DFT results

Calculations on Ru on Zr's site in monoclinic ZrO2 [P21/c] (charge -1, spin 1/2, about C1 symmetry, nucleus: Zr with 7 O at 2.05 to 2.27 Å, 3.17 Å from the atom with the most spin) with HSE (remark: hardly checked against measurements for such a metal; the isotropic part lacks core polarization) yield an axial ⁹¹Zr hyperfine coupling b (A∥ = a + 2b) of -0.72 MHz.